Calculated properties

Zr2AgAl2 [P4/mbm] was studied in SevenNet-l3i5 (machine-learned potential) (remark: doubtful: it relaxed to a cell whose proportions differ from the given one's by over 8%), where its bulk modulus equals 93 GPa.

A neutral Al vacancy (site 2 of 2) in In4GaAl2As7 [R3m] (42-atom cell) was studied in r2SCAN, where its mean outward relaxation of the nearest neighbours around the defect equals -0.563 Å and its maximum host-atom displacement equals 2.163 Å.

A neutral C-site vacancy (V_C) in Ti3TaC [C2/m] (periodic cell with 30 atoms) was studied in HISS, where its DOS within ~0.4 eV of E_F equals 0.634 states/eV per atom.

A substitutional Al impurity at the Si site (Al_Si) (site 2 of 2) in ZrNb2Si2C5 [P3m1] (1 of 8 replaced) was studied in r2SCAN+SOC, where its DOS within ~0.4 eV of E_F equals 0.225 states/eV per atom.